Calculated properties

compound & symmetry & case & theory & remark & result & expt. \\
\hline
monoclinic VB$_2$F$_8$ & C2/m & neutral Li in an interstitial position ($\mathrm{Li_{i}}$), 33-atom cell & BEEF-vdW & - & net spin moment of the cell 10 μB; largest spin moment on one atom 3.066 μB & - \\
cubic Sc$_2$RhZn & Fm$\bar{3}$m & (110) surface plane, 9.2 Å film & optB86b-vdW & doubtful: it includes the strain energy of another functional's geometry & surface energy 1.52 J/m² & - \\
orthorhombic Zr$_3$Ti$_2$N$_5$ & Immm & (010) surface plane, 6.7 Å film & HSE06 & doubtful & density of states within about 0.2 eV of the Fermi level 0.339 states/eV per atom & - \\
orthorhombic Lu$_6$PS$_4$ & Cmcm & - & PBEsol & - & volume 19.5 Å³ per atom & - \\
AlIn3O4 & Amm2 & - & r2SCAN & - & bulk modulus 100 GPa & - \\
trigonal In$_2$Te & P$\bar{3}$m1 & I-on-Te substitution ($\mathrm{I_{Te}}$), 1 in 9 & r2SCAN & - & lattice constant a 4.463 Å; lattice constant c 5.539 Å; mean distance from the doped site to its 6 nearest neighbours 3.253 Å; change in volume per atom 2.575 % & - \\
monoclinic ZrS$_3$ & P2$_1$/m & vanadium-on-Zr substitution, 1 in 8 & HSE06+D3(BJ) & doubtful: the k-points may have missed a band edge, or a crossing of bands & calculated widest gap near the Fermi level 1.923 eV; calculated gap between filled and empty levels 1.923 eV & undoped ZrS3 (ZrSe3 type, P21/m): optical gap = 2.08 eV (single crystal, indirect exciton gap, E perpendicular to b, optical absorption) \\
hexagonal CsY$_2$TlSe$_4$ & P$\bar{6}$m2 & - & r2SCAN & - & formation energy -1.83 eV per atom & - \\
rhombohedral InAlTe$_3$ & R3m & 2D sheet, 1 layer & r²SCAN+D3(BJ) & - & density of states within about 0.2 eV of the Fermi level 0.242 states/eV per atom & - \\
Nb2W2S5Se3 & Cm & neutral Se vacancy (site 3 of 3), 24-atom cell, from the pure elements & rev-vdW-DF2 & doubtful: it includes the strain energy of another functional's geometry & formation energy 3.26 eV & - \\
SmB2C2 & P4/mbm & - & HISS & - & magnetic moment 1.12 μB per atom & - \\
hexagonal Ti$_5$Sn$_3$ & P6$_3$/mcm & Ge-on-Sn substitution ($\mathrm{Ge_{Sn}}$), 1 in 12 & HSEsol & - & density of states within about 0.4 eV of the Fermi level 0.494 states/eV per atom & - \\
hexagonal Bi$_3$CuSiSe$_7$ & P6$_3$ & - & MACE-MPA-0 (machine-learned potential) & - & formation energy -0.34 eV per atom & - \\
cubic LiTaRuSi & F$\bar{4}$3m & (110) surface plane, 10.6 Å film & vdW-DF-cx & - & work function 3.41 eV & - \\
monoclinic ZnHg$_4$Se$_2$Te$_3$ & Cm & - & HSE06 & doubtful: it includes the strain energy of another functional's geometry & energy of mixing from Zn5Se2Te3 and Hg5Se2Te3 in the Imm2 structure 4.233 meV/atom & - \\
tetragonal ZnAs$_2$ & P4$_3$2$_1$2 & (001) surface plane, 4.8 Å film & HSEsol & - & calculated smallest direct gap 2.287 eV & bulk ZnAs2 (P21/c): band gap = 0.9 eV (298 K) \\
tetragonal SrAuZn$_2$Sn & I4mm & neutral Sr-site vacancy ($\mathrm{V_{Sr}}$), 25-atom cell & HSE06 & - & density of states within about 0.4 eV of the Fermi level 0.336 states/eV per atom & - \\
tetragonal Ru$_2$NiB$_2$ & P4/mbm & neutral Ru-site vacancy ($\mathrm{V_{Ru}}$), 40-atom cell, from the pure elements & PBEsol & - & formation energy 1.67 eV & - \\
monoclinic AgZn$_2$GaSe$_4$ & Pm & Ge-on-Ga substitution ($\mathrm{Ge_{Ga}}$), 1 in 4 & r²SCAN50 & - & calculated gap between filled and empty levels 2.307 eV; net spin moment of the cell 1 μB; largest spin moment on one atom 0.176 μB & - \\
trigonal In$_2$GaPSb$_2$ & P3m1 & (11$\bar{2}$0) surface plane, 6.5 Å film & MACE-MPA-0 (machine-learned potential) & - & surface energy 0.42 J/m² & - \\
CsRb3Zn2Sn2 & Pm & Li substituting for Zn, 1 in 8 & r2SCAN & - & substitution energy 0.28 eV & - \\
monoclinic MnPdTe$_4$ & C2/m & (010) surface plane, 4.0 Å film & PBEsol & - & magnetic moment 0.49 μB per atom & - \\
tetragonal La$_2$H$_5$ & I4$_1$/amd & (110) surface plane, 7.8 Å film & PBEsol & - & work function 1.83 eV & - \\
monoclinic Ag$_2$GaAl$_6$ & C2/m & (100) surface plane, 4.2 Å film & PBEsol & doubtful & density of states within about 0.2 eV of the Fermi level 0.575 states/eV per atom & - \\
rhombohedral Al$_2$AsSb & R$\bar{3}$m & (010) surface plane, 5.7 Å film & PBEsol & - & work function 4.05 eV & - \\
tetragonal PdNi$_2$Al$_3$ & P4/mmm & (101) surface plane, 8.3 Å film & PBEsol & - & density of states within about 0.2 eV of the Fermi level 0.536 states/eV per atom & - \\
GaSb-I & - & W-on-Ga substitution ($\mathrm{W_{Ga}}$), 1 in 16 & HSE06 & doubtful: it includes the strain energy of another functional's geometry & substitution energy 4.40 eV & - \\
tetragonal CsRb$_2$IrO$_4$ & I$\bar{4}$m2 & neutral O interstitial ($\mathrm{O_{i}}$), 32-atom cell & HISS & - & calculated widest gap near the Fermi level 2.516 eV; calculated gap between filled and empty levels 2.516 eV; net spin moment of the cell 8 μB; largest spin moment on one atom 0.845 μB & - \\
Au3Cu7 & C2/m & - & EAM (force field) & - & shear modulus (Hill average) 51.88 GPa; Young's modulus (Hill average) 143.7 GPa; Poisson's ratio (Hill average) 0.385; longitudinal speed of sound in a polycrystal 4.617 km/s; transverse speed of sound in a polycrystal 1.996 km/s; elastic Debye temperature 284.0 K & - \\
ZrTiAs2 & P-3m1 & - & PBEsol & - & lowest optical phonon at the zone centre (negative if imaginary) 106.8 cm⁻¹ & - \\
tetragonal Al$_2$AsBi & I$\bar{4}$2d & (110) surface plane, 4.3 Å film & rev-vdW-DF2 & - & ionization energy 5.24 eV & - \\
monoclinic MoGa$_5$ & C2/c & Sn-on-Ga substitution ($\mathrm{Sn_{Ga}}$) (10-fold site), 1 in 30 & r2SCAN & - & substitution energy 1.15 eV & - \\